First-principles data

Al₄GaN₅ [Immm] by PET-OMat-S (machine-learned potential) -> bulk modulus 258 GPa
IrAgRb₂Cl₆ [P3̄m1] by DFT-PBEsol -> bulk modulus 13 GPa